Computed values

1. ZnAu2Ti in P4/mmm, cell parameters taken from TiAu2Al: LDA (VWN) average DOS within approximately ±0.2 eV of the Fermi level 0.883 states/eV per atom, average v_F 4.199 10⁵ m/s, largest local spin magnetic moment μ_spin 0.000 μB
2. MoNiSb2 in P6_3/mmc: BEEF-vdW calculated bandgap energy 0.00 eV
3. NiPt2Fe in P4/mmm, -1% uniaxial strain parallel to [100]: DFT-PBEsol average DOS within approximately ±0.2 eV of the Fermi level 0.931 states/eV per atom, spin polarization near E_F -55.21 %, largest local spin magnetic moment μ_spin 3.103 μB, E(ε) − E(0) 0.885 meV/atom, uniaxial stress (tension positive) -2.068 GPa
4. Mo4W2Nb3 in P-3m1: DFT-PBEsol lowest optical-branch frequency at the BZ center (negative for an imaginary mode) 118.7 cm⁻¹